ZrO2 in the tetragonal P42/nmc structure with Pb replacing 3.12% of the cations, charge-balanced by vacancies on 1.56% of the O sites, no applied stress, one SQS realization with cell contents Zr31PbO63
functional: r2SCAN
remark: not checked against measurements
shortest edge of the pseudocubic cell: 5.105 Å
middle edge of the pseudocubic cell: 5.106 Å
longest edge of the pseudocubic cell: 5.241 Å

magnesium-doped HfO2, antipolar orthorhombic phase (Pbca), 3.12% of cation sites doped, 1.56% of oxygen sites vacant as compensation, on a (001) polar-phase template at 0% epitaxial strain, in its own energetically favored orientation, one Hf31MgO63 quasirandom configuration
functional: r2SCAN
remark: not checked against measurements
shortest edge of the pseudocubic cell: 5.028 Å
middle edge of the pseudocubic cell: 5.061 Å
longest edge of the pseudocubic cell: 5.239 Å

t-phase HfO2 (space group P42/nmc) with 9.38 cation% Ti, no applied stress, one SQS realization with cell contents Hf29Ti3O64
functional: r2SCAN+rVV10
remark: not checked against measurements; the tetragonal cell is distorted, and is tetragonal only on average
shortest edge of the pseudocubic cell: 5.029 Å
middle edge of the pseudocubic cell: 5.046 Å
longest edge of the pseudocubic cell: 5.202 Å

P21/c monoclinic phase of ZrO2 with Lu dopants on 3.12% of cation sites and Nb co-dopants on 3.12%, no applied stress, one SQS realization with cell contents Zr30LuNbO64
functional: PBEsol
remark: not checked against measurements
shortest edge of the pseudocubic cell: 5.127 Å
middle edge of the pseudocubic cell: 5.211 Å
longest edge of the pseudocubic cell: 5.294 Å

Ti-doped antipolar orthorhombic Pbca ZrO2 with 6.25% of the cation sites occupied by Ti, on a (111) polar-phase template at +1% epitaxial strain, in its own energetically favored orientation, one Zr30Ti2O64 quasirandom configuration
functional: PBEsol
remark: not checked against measurements
shortest edge of the pseudocubic cell: 5.031 Å
middle edge of the pseudocubic cell: 5.076 Å
longest edge of the pseudocubic cell: 5.260 Å

tetragonal (P42/nmc) Hf0.5Zr0.5O2 with Ti on 37.5% of the cation sites, stress-free, one quasi-random Ti12Hf10Zr10O64 cell
functional: r2SCAN
remark: not checked against measurements; the tetragonal cell is distorted, and is tetragonal only on average
shortest edge of the pseudocubic cell: 4.957 Å
middle edge of the pseudocubic cell: 5.007 Å
longest edge of the pseudocubic cell: 5.281 Å

strontium-doped HfO2, antipolar orthorhombic phase (Pbca), 3.12% of cation sites doped, 1.56% of oxygen sites vacant as compensation, on a (111) polar-phase template at +1% epitaxial strain, in its own energetically favored orientation, one Hf31SrO63 quasirandom configuration
functional: PBEsol
remark: not checked against measurements
shortest edge of the pseudocubic cell: 5.035 Å
middle edge of the pseudocubic cell: 5.088 Å
longest edge of the pseudocubic cell: 5.258 Å

lanthanum-doped monoclinic ZrO2 (P21/c) with a dopant cation fraction of 12.5%, compensating oxygen vacancies at a site fraction of 3.12% and the dopants filling neighboring cation planes one by one along the polar phase's c direction, Zr28La4O62 periodic cell, no epitaxial constraint, relaxed lattice
functional: HSE06
remark: not checked against measurements
shortest edge of the pseudocubic cell: 5.198 Å
middle edge of the pseudocubic cell: 5.254 Å
longest edge of the pseudocubic cell: 5.382 Å

ZrO2 with the monoclinic P21/c structure and 12.5% cationic substitution by Ti, on a (001) polar-phase template at -2% epitaxial strain, in its own energetically favored orientation, one Zr28Ti4O64 quasirandom configuration
functional: r2SCAN+rVV10
remark: not checked against measurements
shortest edge of the pseudocubic cell: 4.916 Å
middle edge of the pseudocubic cell: 5.155 Å
longest edge of the pseudocubic cell: 5.317 Å

Ga-substituted m-phase Hf0.5Zr0.5O2 (P21/c) with a Ga cation fraction of 12.5% and a compensating O-vacancy fraction of 3.12%, on a (001) polar-phase template at -2% epitaxial strain, in its own energetically favored orientation, one Hf14Zr14Ga4O62 quasirandom configuration
functional: LDA
remark: not checked against measurements
shortest edge of the pseudocubic cell: 4.875 Å
middle edge of the pseudocubic cell: 5.088 Å
longest edge of the pseudocubic cell: 5.303 Å

antipolar HfO2 (orthorhombic, Pbca, No. 61) with site occupancies of 6.25% Sc (cation) and 3.12% F (anion), no applied stress, one SQS realization with cell contents Hf30Sc2O62F2
functional: LDA
remark: not checked against measurements
shortest edge of the pseudocubic cell: 4.948 Å
middle edge of the pseudocubic cell: 5.006 Å
longest edge of the pseudocubic cell: 5.173 Å

Y-substituted m-phase HfO2 (P21/c) with an Y cation fraction of 6.25% and a compensating O-vacancy fraction of 1.56%, on a (111) polar-phase template at +3% epitaxial strain, in its own energetically favored orientation, one Hf30Y2O63 quasirandom configuration
functional: r2SCAN+rVV10
remark: not checked against measurements
shortest edge of the pseudocubic cell: 4.982 Å
middle edge of the pseudocubic cell: 5.145 Å
longest edge of the pseudocubic cell: 5.331 Å

nonpolar orthorhombic Pbcn polymorph of HfO2 at an Be cation fraction of 3.12% and a compensating O-vacancy site fraction of 1.56%, no applied stress, one SQS realization with cell contents Hf31BeO63
functional: r2SCAN+rVV10
remark: not checked against measurements
shortest edge of the pseudocubic cell: 4.913 Å
middle edge of the pseudocubic cell: 5.195 Å
longest edge of the pseudocubic cell: 5.694 Å

monoclinic (P21/c) Hf0.5Zr0.5O2 with Ce on 12.5% of the cation sites, clamped to the polar phase's (001) plane at +2% biaxial strain, in its own lowest orientation, one quasi-random Hf14Zr14Ce4O64 cell
functional: PBEsol
remark: not checked against measurements
shortest edge of the pseudocubic cell: 5.186 Å
middle edge of the pseudocubic cell: 5.189 Å
longest edge of the pseudocubic cell: 5.383 Å

Ce-doped antipolar orthorhombic Pbca Hf0.5Zr0.5O2 with 6.25% of the cation sites occupied by Ce, on a (111) polar-phase template at -3% epitaxial strain, in its own energetically favored orientation, one Hf15Zr15Ce2O64 quasirandom configuration
functional: r2SCAN+rVV10
remark: not checked against measurements
shortest edge of the pseudocubic cell: 4.997 Å
middle edge of the pseudocubic cell: 5.036 Å
longest edge of the pseudocubic cell: 5.198 Å

non-polar orthorhombic (Pbcn) HfO2 with uncompensated vacancies on 3.12% of the O sites, Hf32O62 periodic cell, no epitaxial constraint, relaxed lattice
functional: r2SCAN+rVV10
remark: not checked against measurements
shortest edge of the pseudocubic cell: 4.917 Å
middle edge of the pseudocubic cell: 5.183 Å
longest edge of the pseudocubic cell: 5.673 Å

Gd-substituted m-phase HfO2 (P21/c) with a Gd cation fraction of 6.25% and a compensating O-vacancy fraction of 1.56%, no applied stress, one SQS realization with cell contents Hf30Gd2O63
functional: r2SCAN
remark: not checked against measurements
shortest edge of the pseudocubic cell: 5.155 Å
middle edge of the pseudocubic cell: 5.194 Å
longest edge of the pseudocubic cell: 5.326 Å

antipolar Hf0.5Zr0.5O2 (orthorhombic, Pbca, No. 61) with site occupancies of 6.25% Ta (cation) and 3.12% N (anion), no applied stress, one SQS realization with cell contents Hf15Zr15Ta2O62N2
functional: r2SCAN+rVV10
remark: not checked against measurements
shortest edge of the pseudocubic cell: 5.005 Å
middle edge of the pseudocubic cell: 5.064 Å
longest edge of the pseudocubic cell: 5.230 Å

monoclinic HfO2 (P21/c) with uncompensated O vacancies on 3.12% of O sites, lattice-matched to the (111) plane of the polar phase at +2% biaxial strain, in its own lowest-energy orientation, Hf32O62 supercell
functional: r2SCAN+rVV10
remark: not checked against measurements
shortest edge of the pseudocubic cell: 4.921 Å
middle edge of the pseudocubic cell: 5.088 Å
longest edge of the pseudocubic cell: 5.297 Å

Hf0.5Zr0.5O2 in the tetragonal P42/nmc structure with La replacing 6.25% of the cations, charge-balanced by vacancies on 1.56% of the O sites, on a (001) polar-phase template at -3% epitaxial strain, in its own energetically favored orientation, one Hf15Zr15La2O63 quasirandom configuration
functional: PBEsol
remark: not checked against measurements; the tetragonal cell is distorted, and is tetragonal only on average
shortest edge of the pseudocubic cell: 4.908 Å
middle edge of the pseudocubic cell: 5.113 Å
longest edge of the pseudocubic cell: 5.268 Å

polar orthorhombic (Pca21) ZrO2 with Si on 6.25% of the cation sites, clamped to the polar phase's (001) plane at +3% biaxial strain, in its own lowest orientation, one quasi-random Zr30Si2O64 cell
functional: r2SCAN+rVV10
remark: not checked against measurements; the best-oriented polar phase is strongly distorted
shortest edge of the pseudocubic cell: 4.973 Å
middle edge of the pseudocubic cell: 5.200 Å
longest edge of the pseudocubic cell: 5.465 Å

Y/P co-doped tetragonal HfO2 (P42/nmc) with 9.38% Y and 9.38% P on the cation sites, no applied stress, one SQS realization with cell contents Hf26Y3P3O64
functional: HSE06
remark: not checked against measurements; the tetragonal cell is distorted, and is tetragonal only on average
shortest edge of the pseudocubic cell: 5.100 Å
middle edge of the pseudocubic cell: 5.112 Å
longest edge of the pseudocubic cell: 5.196 Å

antipolar orthorhombic (Pbca) HfO2 with Ce on 6.25% of the cation sites, clamped to the polar phase's (111) plane at -3% biaxial strain, in its own lowest orientation, one quasi-random Hf30Ce2O64 cell
functional: r2SCAN+rVV10
remark: not checked against measurements
shortest edge of the pseudocubic cell: 4.976 Å
middle edge of the pseudocubic cell: 5.020 Å
longest edge of the pseudocubic cell: 5.179 Å

ZrO2 with the monoclinic P21/c structure and 3.12% cationic substitution by Te, no applied stress, one SQS realization with cell contents Zr31TeO64
functional: PBEsol
remark: not checked against measurements
shortest edge of the pseudocubic cell: 5.138 Å
middle edge of the pseudocubic cell: 5.213 Å
longest edge of the pseudocubic cell: 5.311 Å